{"compound": "Cs2InCrCl6", "space_group": "Fm-3m", "method": "r²SCAN+rVV10", "remark": "not the ground state", "net moment [μB/atom]": 0.30}
{"compound": "ScMnCu2", "space_group": "P4/mmm", "method": "DFT-LDA", "net moment [μB/atom]": 0.47}
{"compound": "MgCrMoO6", "space_group": "Cm", "method": "DFT (PBEsol)", "net moment [μB/atom]": 0.22}
{"compound": "GaMnRh2", "space_group": "P4/mmm", "method": "r²SCAN+SOC", "net moment [μB/atom]": 1.10}
{"compound": "MnIr3", "space_group": "I4/mmm", "system": "spins 120° spiral", "method": "DFT-LDA", "net moment [μB/atom]": 0.00}
{"compound": "WTi2S6", "space_group": "P-31m", "method": "SCAN", "net moment [μB/atom]": 0.22}
{"compound": "NiRu3Co2", "space_group": "Amm2", "method": "DFT (PBEsol)", "net moment [μB/atom]": 0.31}
{"compound": "MnBPb", "space_group": "P2_1/m", "system": "spins up-down-up-down", "method": "HSE12s", "net moment [μB/atom]": 0.00}
{"compound": "tetragonal spinel ZnV2O4", "system": "+2% biaxial strain in the (100) plane", "method": "DFT (PBEsol)", "net moment [μB/atom]": 0.00}
{"compound": "Ni3Pt4Cu", "space_group": "P4/mmm", "system": "+1% uniaxial strain along [001]", "method": "HSE06 hybrid DFT", "net moment [μB/atom]": 0.58}
{"compound": "VCrIr6", "space_group": "P4/mmm", "method": "mTASK", "net moment [μB/atom]": 0.25}
{"compound": "MnCu3Al2", "space_group": "P4/mmm", "method": "PBEsol+SOC", "remark": "not the ground state", "net moment [μB/atom]": 0.59}
{"compound": "U2PdC2", "space_group": "I4/mmm", "method": "PBEsol+SOC", "remark": "doubtful", "net moment [μB/atom]": 0.37}
{"compound": "TiMnAs", "space_group": "P-62m", "system": "spins parallel", "method": "r2SCAN meta-GGA", "net moment [μB/atom]": 0.79}
{"compound": "ordered ScMn2Si0.5Ge0.5C", "space_group": "Amm2", "method": "v2-sregTM", "net moment [μB/atom]": 0.58}
{"compound": "VCo3", "space_group": "I4/mmm", "method": "r2SCAN meta-GGA", "remark": "doubtful", "net moment [μB/atom]": 0.80}